First-principles data

P63/mmc Ru(0001) on R3m InGaZnO4(11-20) | r2SCAN+rVV10 | shortest distance across the interface: 2.11 Å | interfacial dipole energy: 0.856 eV